Crystal & Space group & System & Functional & Remark & Average Fermi velocity [10⁵ m/s] \\
\hline
Ca3Zn & P-6m2 & - & DFT (r2SCAN) & doubtful & 3.089 \\
PdNiAuIn & Pmmm & -1% isotropic strain within the (001) plane & DFT (r2SCAN) & doubtful & 4.317 \\
MgTa$_2$Zr & P4mm & - & LAK & doubtful & 2.808 \\
Ag$_2$CuSn & Amm2 & - & DFT (PBEsol) & doubtful & 10.09 \\
TiZnIn$_2$ & P4/mmm & - & DFT (r2SCAN) & doubtful & 6.347 \\
VCu & P21/m & - & DFT (r2SCAN) & doubtful & 3.052 \\
YZrLi$_2$ & Fm-3m & in the unit cell of YZrZn$_2$ & TM & doubtful & 2.373 \\
BaSrCuZn & R3m & in the unit cell of BaSrPtZn & DFT-LDA & doubtful & 4.373 \\